First-principles data

formula  symmetry  system  theory  remark  effective mass of electrons [m_0]  experiment
C8H10N2O6  P1  -  r2SCAN+D3(BJ)  doubtful  5.25  -
C22H12O2  P1  -  mTASK  -  2.46  -
Ca2N3P  Cmce  -  PBEsol  -  0.59  -
Ge4N8PbSi  I-4  -  SCAN  -  0.19  -
BaS4Ti  C2/c  under biaxial strain of +1% in the (100) plane  WC  -  2.70  -
C4H4FN3O  P2_1/c  -  r2SCAN+D3(BJ)  -  3.14  -
Cd4SSe2Te  P-4m2  uniaxially strained by -0.5% along [001]  PBEsol  -  0.05  -
Cs2H5In  P4/mmm  under uniaxial strain of +2% in the [110] direction, other dimensions fixed  PBEsol  -  0.39  -
N-Nb2O5  -  under biaxial strain of -2% in the (001) plane  HSE06  -  0.75  Nb2O5 (α): electron mass 4 m_e (oxygen-deficient, n-type, Seebeck effect)
C12H4F4Cl2Se2  P-1  uniaxially strained by -0.5% along [010]  rVV10  doubtful  5.93  -
ZrS3  P21/m  -  rev-vdW-DF2  -  0.78  -
C7HfSi6  Imm2  -  PBEsol  -  0.37  -
BiBr6CdK  P312  -  r2SCAN  doubtful: two programs disagree under PBEsol  0.97  -
Hf3S4SeTe  -  sheet  rSCAN  -  0.43  -
C2GeSi  P3m1  2 GPa  HSE06  -  0.38  -
PS3F  Pc  +3.6% biaxial strain in the (100) plane  LDA  -  1.74  -
Ba2CdH6  I4/mmm  -  LDA (VWN)  -  0.45  -
F4Na2Zn  I4/mmm  -  PBEsol  -  0.52  -
Cd3Pb2Se4Te  R3m  -  HISS+SOC  -  0.66  -
β-cristobalite O2Si  I-42d  shear strain of +4.5% between the [100] and [001] directions  PBEsol  -  0.55  O2Si (amorphous): electron mass 0.5 m_e (film, tunnelling effective mass, thermally grown thin oxide, Fowler-Nordheim tunnelling)
CsSe3Cl  R3m  -  AM05  doubtful  2.34  -
C8Si5Ti3  P3m1  constrained to the Zr3Si5C8 lattice  MGGAC  -  1.45  -
CIn2S  I-42d  -  PBEsol  -  0.07  -
MgHg2Zn3Te6  P3m1  -1.2% biaxial strain in the (10-10) plane  r2SCAN  -  0.08  -